First-principles data

Calculations on ZrSc3 in Cmmm with r2SCAN+rVV10 yield a density of states within about 0.2 eV of the Fermi energy of 1.657 states/eV per atom and a mean Fermi velocity ⟨v_F⟩ of 2.017 10⁵ m/s.
Calculations on ilmenite NiTiO3 in R-3 with DFT (r2SCAN) (remark: not the ground state) yield a wavenumber of the lowest-lying optical phonon at the Brillouin zone centre (negative if imaginary) of 194.9 cm⁻¹.
Calculations on MgSn5 in P-62m (+2.25% uniaxial strain along [0001]) with optB88-vdW (remark: doubtful) yield a ΔE vs. the undeformed cell of 2.219 meV per atom.
Calculations on In5P2AsNSb in Cm with mTASK yield a density of states within about 0.4 eV of the Fermi energy of 0.037 states/eV per atom.
Calculations on ZnCd2Mg3Te6 in P-4m2 with rev-vdW-DF2 yield a directional harmonic mean hole mass ⟨1/m_h*⟩⁻¹ of 0.222 m_e.
With DFT (r2SCAN), we obtain for AlGaIn2As3P in Cm ((001) biaxial strain, ε = -1%) (remark: without LO-TO splitting) an ω_max(Γ) of 360 cm⁻¹.
Calculations on ordered In0.875Al0.125P in F-43m with DFT (r2SCAN) (remark: without LO-TO splitting) yield an ω_max(Γ) of 376 cm⁻¹.
With DFT (PBEsol), we obtain for Li4Sr3BaSb4 in C2/m a polycrystalline shear wave velocity of 2.476 km s⁻¹ and a Θ_D (elastic) of 267.7 K.
With r2SCAN+SOC, we obtain for Pt10RhIr in C2/m ((001) biaxial strain, ε = +4.5%) a density of states within about 0.4 eV of the Fermi energy of 1.401 states/eV per atom.
Calculations on SbNTe in P21/c ((001) biaxial strain, ε = +3%) with HSE06+D3(BJ) (remark: without LO-TO splitting) yield an ω_max(Γ) of 2463 cm⁻¹.
With PET-OMat-S (machine-learned potential), we obtain for Al3InAsSb3 in Cm (external pressure of 1 GPa) a wavenumber of the lowest-lying optical phonon at the Brillouin zone centre (negative if imaginary) of 33.47 cm⁻¹.
With DFT (PBEsol), we obtain for IrMn in Cmmm (remark: not the ground state) a density of 16.49 g/cm3, a nearest-neighbor distance averaged over all atoms of 2.417 Å, a cell parameter a of 5.677 Å, a length of lattice vector b of 6.574 Å, a c-axis lattice parameter of 2.668 Å and an avg. NN distance at the Mn site (11 neighbors) of 2.566 Å.
With DFT (LDA), we obtain for InSeS in P21/c a directional harmonic mean hole mass ⟨1/m_h*⟩⁻¹ of 0.725 m_e.
Calculations on Al2CuAsSe2 in I-4m2 with DFT (r2SCAN) yield a wavenumber of the lowest-lying optical phonon at the Brillouin zone centre (negative if imaginary) of 66.27 cm⁻¹.
Calculations on ordered Sr0.75Ca0.25S in Pm-3m with DFT (PBEsol) yield a directional harmonic mean hole mass ⟨1/m_h*⟩⁻¹ of 0.490 m_e, a Voigt–Reuss–Hill shear modulus of 35.96 GPa, an aggregate Young's modulus Y (VRH) of 88.59 GPa, an elastic stiffness coefficient c11 of 126.2 GPa, an elastic stiffness coefficient c12 of 19.45 GPa and an elastic stiffness coefficient c44 of 27.47 GPa.
With LDA (VWN), we obtain for AlB2-type VB2 in P6/mmm a density of states within about 0.4 eV of the Fermi energy of 0.404 states/eV per atom.
Calculations on ordered InP0.5As0.5 in C2/m with DFT (r2SCAN) yield a density of 5.085 g/cm3, a nearest-neighbor distance averaged over all atoms of 2.458 Å, a cell parameter a of 14.30 Å, a length of lattice vector b of 4.236 Å, a c-axis lattice parameter of 7.341 Å and a lattice angle β of the conventional cell of 99.81 °.
Calculations on Bi3Sc6TeSe2 in C2/m with DFT (PBEsol) yield a density of states within about 0.4 eV of the Fermi energy of 0.519 states/eV per atom, a Voigt–Reuss–Hill shear modulus of 39.92 GPa, an aggregate Young's modulus Y (VRH) of 101.2 GPa, a Voigt-Reuss-Hill Poisson ratio ν_VRH of 0.268, a polycrystalline P-wave velocity of 4.256 km s⁻¹ and a polycrystalline shear wave velocity of 2.397 km s⁻¹.
With HISS, we obtain for AlLaGe in P-6m2 (remark: doubtful) a mean Fermi velocity ⟨v_F⟩ of 5.113 10⁵ m/s.
Calculations on CdRuSrH6 in Cm with DFT (LDA) yield a calculated bandgap of 2.22 eV.
Calculations on Al8PtPd3 in Pm-3m with DFT (r2SCAN) yield a calculated bandgap of 0.00 eV.
Calculations on Al2RuRh in Fm-3m (lattice parameters set to RhCoAl2 values) with BEEF-vdW (remark: without LO-TO splitting) yield an ω_max(Γ) of 368 cm⁻¹.
Calculations on LuNaTe2 in P-3m1 with DFT (r2SCAN) yield a calculated bandgap of 1.61 eV.
Calculations on WMoIrPt in Pmmm with r2SCAN+rVV10 yield an enthalpy of formation of -0.29 eV atom⁻¹.